{"compound": "monoclinic ordered Sr0.5Ca2.5Sb2", "space_group": "C2/m", "method": "r2SCAN+rVV10", "stiffness coefficient c11 [GPa]": 32.6, "stiffness coefficient c12 [GPa]": 31.5, "stiffness coefficient c13 [GPa]": 11.6, "stiffness coefficient c22 [GPa]": 72.6, "stiffness coefficient c23 [GPa]": 24.1, "stiffness coefficient c33 [GPa]": 85.0}
{"compound": "orthorhombic C2H2O4", "space_group": "Pbca", "method": "r2SCAN+rVV10", "volume per atom [A^3/atom]": 9.0}